Computed values

Task: estimate the rev-vdW-DF2 result for bond scission in Ta(NH3)Br4* to give TaBr4* and NH3* on the N-terminated ε-TaN(10-11) slab.
Answer: Ta-N distance in the transition state (breaking bond) 2.89 Å, magnitude of the transition state's imaginary frequency (rigid slab) 534 cm-1, net Bader charge on the adsorbate in the transition state -0.51 e and zero-point correction to the forward barrier -0.08 eV